{"formula": "C2H5* on hfac-precovered Ir(111) (1.9 hfac/nm²)", "case": "1.61 nm² cell, hfac: hexafluoroacetylacetonate", "xc": "RPBE//rev-vdW-DF2", "remark": "the same calculation in rev-vdW-DF2 missed its lab check on clean surfaces; the clean surface's cell may differ in width", "shift in adsorption energy vs. the clean surface (positive if weaker) [eV]": 0.34}
{"formula": "Sc(Me-amd)Cp2 adsorbed on Al/Sc-terminated Al3Sc(111) precovered with 10.3 Sc per nm²", "case": "2.03 nm² cell, Me-amd: N,N'-dimethylacetamidinate", "xc": "r²SCAN+rVV10//rev-vdW-DF2", "remark": "the same calculation in rev-vdW-DF2 missed its lab check on clean surfaces; may include the slab's own magnetism; the program warned about an electronic state; an adsorbate's ring lies on the surface, and has nearly left its metal; an adsorbed state may be short-lived; it may split as it lands; it binds differently on the clean surface", "shift in adsorption energy vs. the clean surface (positive if weaker) [eV]": -2.87}